Calculated properties

According to HSE06@PBE, wurtzite ZnO in P63mc (at 2 GPa) has a calculated energy band gap of 2.60 eV. Measurements on ZnO (hexagonal, P63mc) at ambient pressure find a band gap of 3.3 eV.